Calculated properties

r2SCAN+rVV10 predicts that trigonal As₂K₂PtSe₆ (P3̄) has a V/N of 27 Å³/atom.

r2SCAN meta-GGA predicts that cubic OsRuZr₂ (Fm3̄m) has a V/N of 17 Å³/atom.